Simulation summary

ordered In0.5Ga0.5S0.125Se0.875 (P3m1) (4 GPa) was studied in DFT-LDA, where its hole conductivity effective mass (directional harmonic mean) equals 0.161 mₑ.
Within GGA-PBEsol, RbInClBr (P4mm) is found to have a hole conductivity effective mass (directional harmonic mean) of 1.138 mₑ.